According to Boltzmann equation in r2SCAN+rVV10, Mg3ZnS4 in Pmn21 (temperature: 300) has a mean lattice thermal conductivity at 300 K by the Boltzmann equation in r2SCAN of 13.51 W/(m K), a lattice thermal conductivity in its worst direction at 300 K by the Boltzmann equation in r2SCAN of 12.39 W/(m K), a ratio of the best direction's lattice thermal conductivity to the worst's at 300 K by the Boltzmann equation in r2SCAN of 1.14 and a mean width of the phonons, as a share of their frequency, in r2SCAN with dispersion forces at 300 K of 0.8 %.